Q: What does DFT-r2SCAN give for TiNbPt8 (Amm2)?
A: The ρ_calc is 18.38 g/cm^3, the ΔE vs. competing phases is 14 meV/atom, the energy of cohesion is 6.33 eV/atom and the density of states at the Fermi energy is 0.57 per eV per atom.

Task: estimate the r2SCAN+rVV10 result for Ag2Br3Cs2I (P-4m2).
Answer: ρ_calc 4.99 g/cm^3, ΔE vs. competing phases 22 meV/atom and energy of cohesion 2.91 eV/atom

Q: What does r2SCAN+rVV10 give for CaThSi3 (Cmcm)?
A: The ρ_calc is 5.54 g/cm^3, the ΔE vs. competing phases is 14 meV/atom, the energy of cohesion is 5.23 eV/atom and the density of states at the Fermi energy is 0.38 per eV per atom.

Task: estimate the DFT-r2SCAN result for BiCuS2 (P3m1).
Answer: ρ_calc 6.48 g/cm^3 and energy of cohesion 3.36 eV/atom
In experiments on BiCuS2 (emplectite, Pnma), the density is 6.38 g/cm³.

Q: What does DFT-r2SCAN give for O9Si2V2 (P-3m1)?
A: The ρ_calc is 2.35 g/cm^3, the ΔE vs. competing phases is 51 meV/atom and the energy of cohesion is 6.08 eV/atom.

Task: estimate the r2SCAN+D4 result for Bi2ClLaO4 (P4/mmm).
Answer: ρ_calc 7.72 g/cm^3

Task: estimate the DFT-r2SCAN result for GaLaZn (P-6m2).
Answer: ρ_calc 6.59 g/cm^3, energy of cohesion 3.36 eV/atom and density of states at the Fermi energy 0.07 per eV per atom

Task: estimate the optB86b-vdW result for Ca2Cl2O2 (C2/m).
Answer: ρ_calc 2.63 g/cm^3 and ΔE vs. competing phases 102 meV/atom

Q: What does r2SCAN+rVV10 give for Al2Be2O7Sn (R32)?
A: The ρ_calc is 3.41 g/cm^3, the ΔE vs. competing phases is 237 meV/atom and the energy of cohesion is 5.90 eV/atom.

Task: estimate the r2SCAN+rVV10 result for KPSn (P63mc).
Answer: ρ_calc 3.60 g/cm^3, ΔE vs. competing phases -43 meV/atom and energy of cohesion 3.11 eV/atom

Task: estimate the r2SCAN+rVV10 result for N8Zr7 (Fm-3m).
Answer: ρ_calc 6.61 g/cm^3, ΔE vs. competing phases 19 meV/atom, energy of cohesion 7.29 eV/atom and density of states at the Fermi energy 0.19 per eV per atom

Task: estimate the DFT-r2SCAN result for L12 Al3Sc.
Answer: ρ_calc 3.07 g/cm^3, ΔE vs. competing phases -81 meV/atom, energy of cohesion 4.18 eV/atom and density of states at the Fermi energy 0.31 per eV per atom
In the lab, it shows a density of 3.032 g/cm³ (X-ray density).

Task: estimate the r2SCAN+rVV10 result for Nb2PdSe6 (C2/m).
Answer: ρ_calc 6.21 g/cm^3, ΔE vs. competing phases 9 meV/atom, energy of cohesion 4.60 eV/atom and density of states at the Fermi energy 0.18 per eV per atom

Q: What does DFT-r2SCAN give for Ag6Po4Tl (I4/mmm)?
A: The ρ_calc is 9.11 g/cm^3, the ΔE vs. competing phases is 58 meV/atom, the energy of cohesion is 2.55 eV/atom and the density of states at the Fermi energy is 0.29 per eV per atom.

Q: What does DFT-PBE give for F2S2Zn3 (I-4m2)?
A: The ρ_calc is 4.04 g/cm^3, the ΔE vs. competing phases is 20 meV/atom and the energy of cohesion is 3.11 eV/atom.

Task: estimate the r2SCAN+rVV10 result for quartz-type GeO2.
Answer: ρ_calc 4.39 g/cm^3, ΔE vs. competing phases 102 meV/atom and energy of cohesion 5.05 eV/atom
Measurements on it find a density of 4.25 g/cm³ (hexagonal, 298 K) and a cohesive energy of 4.9094 eV per atom (hexagonal, 0 K).

Q: What does r2SCAN+rVV10 give for H4O4PbSr (P2)?
A: The ρ_calc is 5.01 g/cm^3, the ΔE vs. competing phases is 56 meV/atom and the energy of cohesion is 4.10 eV/atom.

Task: estimate the DFT-r2SCAN result for BaBiFMg3Sn (P4/nmm).
Answer: ρ_calc 5.00 g/cm^3, ΔE vs. competing phases 4 meV/atom and energy of cohesion 3.25 eV/atom

Task: estimate the rev-vdW-DF2 result for Cl6CuK2Rh (R-3).
Answer: ρ_calc 3.41 g/cm^3 and ΔE vs. competing phases 20 meV/atom

Task: estimate the r2SCAN+rVV10 result for Au2CsCuS2 (C2/m).
Answer: ρ_calc 6.68 g/cm^3, ΔE vs. competing phases 11 meV/atom and energy of cohesion 3.67 eV/atom

Task: estimate the r2SCAN+D4 result for ordered GaSe0.5S0.5 (P-3m1).
Answer: ρ_calc 4.50 g/cm^3 and ΔE vs. competing phases 11 meV/atom

Task: estimate the DFT-r2SCAN result for H7IrMg2 (R-3m).
Answer: ρ_calc 4.07 g/cm^3, ΔE vs. competing phases 3 meV/atom and energy of cohesion 3.07 eV/atom

Task: estimate the DFT-r2SCAN result for NaLiAu (Pnma).
Answer: ρ_calc 6.13 g/cm^3, ΔE vs. competing phases 43 meV/atom, energy of cohesion 2.36 eV/atom and density of states at the Fermi energy 0.27 per eV per atom

Q: What does r2SCAN+U give for Ba2CoNiO6 (C2/m)?
A: The ρ_calc is 6.10 g/cm^3 and the ΔE vs. competing phases is 1 meV/atom.